Computed values

| crystal | space group | system | method | remark | result |
|---|---|---|---|---|---|
| clean (0001) surface of ruthenium | - | surface Ru atom (bonded to 9 Ru, and to N of the adsorbate; 0.1 Å above the adsorbate-free surface's top heavy atom) beside intact adsorbed HNEtMe, coverage 0.99 per nm² | r2SCAN ΔSCF on r2SCAN+rVV10 geometries | its lab check passed, but had no case like this | Ru 3d5/2 binding energy (referenced to the Fermi level, calibrated to one measured line) 279.82 eV; XPS chemical shift of Ru 3d5/2 from the substrate component -0.18 eV; initial-state contribution to the Ru 3d5/2 core-level shift relative to the substrate peak -0.15 eV; Ru 3d5/2 final-state shift vs. the substrate line -0.03 eV |
| BN | F-43m | Al migration by the interstitial mechanism, path: the lowest for long-range travel, charge +3 | DFT-r2SCAN | not checked against measurements | lowest principal value of the elastic dipole difference, saddle point minus orientation-averaged ground state (positive = expansive) -20.7 eV; ΔP2 (ΔP1 ≤ ΔP2 ≤ ΔP3), principal values of the saddle-point elastic dipole minus the orientation-averaged ground-state dipole, positive = expansive 15.6 eV; largest eigenvalue of ΔPij = Pij(saddle) − ⟨Pij(ground state)⟩ averaged over orientations (positive for lattice expansion) 15.6 eV |
| cadmium telluride | F-43m | in biaxial tension in (110), equal strains in the plane, free along its normal | DFT-PBEsol | past the first instability in r2SCAN | true stress averaged over the two in-plane directions at ε_biax = 12% 6.17 GPa; true stress averaged over the two in-plane directions at ε_biax = 14% 6.56 GPa; true stress averaged over the two in-plane directions at ε_biax = 16% 6.70 GPa; true stress averaged over the two in-plane directions at ε_biax = 18% 6.63 GPa; true stress averaged over the two in-plane directions at ε_biax = 20% 6.28 GPa |
| wurtzite gallium nitride | P6_3mc | complex of beryllium substituting for gallium and fluorine substituting for nitrogen, net spin 1 μB at charge 0 and 0 μB at charge -1 | HISS + one-dimensional multiphonon theory with HSE06 coupling | one charge is never the lowest (negative U); such values missed their lab check badly, and real capture can be far faster | electron-capture cross section of the 0 charge state at room temperature, direct multiphonon process 1.5e-13 cm² |
| zincblende gallium phosphide | - | complex of oxygen substituting for phosphorus and a vacancy on the gallium sublattice, charge -1, spin 1/2, about C1 symmetry, nucleus: Ga with 4 P at 2.36 to 2.41 Å, 5.58 Å from the atom with the most spin | DD-PBE0 on HSE06 geometries | - | spin density integrated over the atom's Voronoi cell 0.028 electrons |
| cubic BAs | F-43m | As on B's site next to C on As's site, charge -1, C3v symmetry, local vibrational mode: the 2nd highest of 4, mostly of atoms other than the defect's C, 2-fold degenerate, in a phonon gap | RPBE at r2SCAN's lattice | its lab check passed, but had no case like this; the cell may be too small; may depend on the cell's size and k-points | harmonic vibrational frequency 579 cm⁻¹ |
| amorphous In-Zn oxide (In:Zn = 2:1) | - | O atom (neighbours In at 2.00 Å (which has 4 O), In at 2.12 Å (6 O), In at 2.16 Å (6 O); 2.0 Å from the defect) at an O vacancy (charge +2; the missing O was bonded to 3 In and 1 Zn; nearest metals In at 2.0 Å, Zn at 2.4 Å, In at 2.5 Å, In at 2.6 Å and Zn at 3.2 Å) | LAK on r2SCAN geometries | such values missed their lab check; a learned potential made the glass | ¹⁷O quadrupolar coupling constant C_Q 4.90 MHz; asymmetry ηQ of the quadrupole coupling tensor 0.86 |
| CH3CH(CH3)NCHCH adsorbed on the Al-terminated NiAl(100) surface | - | - | optB88-vdW//rev-vdW-DF2 | the same calculation in rev-vdW-DF2 missed its lab check | formation energy relative to CH4(g), NH3(g) and H2(g) 2.29 eV |
| HZO | Pc | complex of scandium substituting for hafnium and a vacancy on the oxygen sublattice, on the O site with 2 Hf + 2 Zr neighbours at a mean 2.19 Å, net spin 1 μB at charge -2 and 0 μB at charge -3, in a metastable form at charge -3 | DFT-HSE06 | the pair isn't bound at some charges; such barriers missed their lab check, and real ones can be far lower | height of the crossing point above the initial-state minimum in the configuration coordinate diagram, electron capture at q = -2 0.13 eV; Marcus-theory energy barrier to electron capture, initial charge -2 0.13 eV |
| third transition state in the aqueous cleavage of the Si-Si bond of Si(OH)3-Si(GeH3)3 (a cluster model of SiGe) by HF | - | 3 further explicit waters, etchant at 1 mol/L, associative path; at this point: 3 H transfers | B3LYP-D4/C-PCM | - | Si–Si distance to the leaving group 3.995 Å; unsigned wavenumber of the imaginary mode 979 cm⁻¹ |
| amorphous In-Zn oxide (In:Zn = 1:2) | - | nearest metal to an H on metal at an O vacancy holding two H (charge +2) | LAK on r2SCAN geometries | such values missed their lab check; a learned potential made the glass | ⁶⁷Zn QCC magnitude (C_Q), avg. of 6 sites where the metal is Zn 19.7 MHz; smallest absolute ⁶⁷Zn quadrupole coupling constant C_Q among 6 sites occupied by Zn 10.3 MHz; maximum absolute nuclear quadrupole coupling constant C_Q of zinc-67 among 6 sites where that atom is zinc 30.5 MHz; SD (1σ) of abs(C_Q) for ⁶⁷Zn over 6 Zn sites 7.0 MHz |
| P-segregated Cu(111)/Ti(0001) coincidence interface | - | one solute atom per 0.66 nm², matched at 4:3 surface cells, rotated by 30°, Ti strained by -0.6% and -0.6% | RPBE | the same calculation in r2SCAN missed its lab check; an idealized interface, with no sites tried inside the Ti; the conductor would break within itself first | Rice-Wang embrittlement energy per solute atom, signed negative for embrittlers and positive for cohesion enhancers, solute ending up on the Ti fracture surface -1.56 eV |
| isolated Mo adatom on Au(111) under 3% biaxial compressive strain | - | - | transition-state theory on RPBE with r2SCAN+rVV10's prefactor | not checked against measurements; the adatom is metastable, as it's lower once it enters or rearranges the surface; only a scale, as the barrier is under 3 kT | hopping rate per path in the easiest direction at 25 °C 7.2e+11 s⁻¹; hopping rate per path in the easiest direction at 100 °C 8.7e+11 s⁻¹; hopping rate per path in the easiest direction at 250 °C 1.1e+12 s⁻¹; hopping rate per path in the easiest direction at 400 °C 1.2e+12 s⁻¹ |
| the gas-phase protolysis RuCl4 + (CH3)3CNH2 → Ru((CH3)3CNH)Cl3 + HCl | - | - | transition-state theory with Eckart tunneling on PW6B95-D3(BJ)//ωB97X-D3(BJ) | the same calculation in ωB97M-V missed its lab check on rates; a ground state's spin is unsure | log₁₀[k∞(100 °C)/(cm³ molec⁻¹ s⁻¹)] -19.2; log₁₀[k∞(200 °C)/(cm³ molec⁻¹ s⁻¹)] -18.3; log₁₀[k∞(300 °C)/(cm³ molec⁻¹ s⁻¹)] -17.7; log₁₀[k∞(400 °C)/(cm³ molec⁻¹ s⁻¹)] -17.2 |
| H-capped Ge(100)-(2×1) dimer surface, one H per dimer atom, after Cl substitution of 3.1 H per square nanometre | - | 1.28 nm² cell | r2SCAN+rVV10 | this method missed its lab check on level shifts | vacuum-level shift ΔE_vac from the unmodified surface, with the slab-interior potential as reference 1.05 eV |
| iridium monosilicide | Pnma | F(i) migration, at rest F takes a site of Si and pushes that atom out, in the slowest direction, along [001] | RPBE + harmonic transition-state theory on rescaled r2SCAN geometries and vibrations | not checked against measurements; the barrier along one axis is at rougher settings; one hop wasn't confirmed by a DFT saddle, so a barrier may be higher; most of the impurity would be trapped at vacancies, so a measured diffusivity would be lower | log₁₀ D (D in m²/s) at 100 °C -21.8; log₁₀ D (D in m²/s) at 400 °C -14.8; log₁₀ D (D in m²/s) at 800 °C -11.6; Arrhenius activation energy Ea of diffusion at 400 °C 1.17 eV; common logarithm of the diffusion frequency factor D₀ in m²/s at 400 °C -6.1 |